With r2SCAN+rVV10, we obtain for the reaction O-Hf(C5H5)(NMe2)2* + O3 → O-Hf(NMe2)2(C5H5O3)* (oxidant's insertion; following O-H* + HfCp(NMe2)3 → O-Hf(C5H5)(NMe2)2* + HNMe2; the grafted Hf is bonded to one O of the surface) on SiO2(101) surface (α-cristobalite) bearing 4.9 OH/nm² as single silanols (surface supercell of 1.63 nm²) (remark: not checked against measurements; a lower path may exist; a spin crossing wasn't calculated; one determinant describes ozone poorly) a relative energy of the transition state (zero = separated reactants) of -0.21 eV and an energy barrier of the reverse step of 0.64 eV.

Calculations on the reaction MoO2Cl2 → MoO2Cl* + Cl* at a full inhibitor layer of aniline (bound by aniline + OH* → C6H6N* + H2O; 4.3 per nm²), less one molecule per cell, on a-InGaZnO4 (6.9 OH/nm²) (supercell area of 1.16 nm²) with r2SCAN+rVV10 (remark: not checked against measurements; one patch of a glass that a learned potential made; the slab has a lower form) yield a ΔETS (vs. separated reactants) of -0.12 eV, an activation barrier from the adsorbed state of 0.99 eV and a ΔE, separated reactants → adsorbed products of -0.85 eV.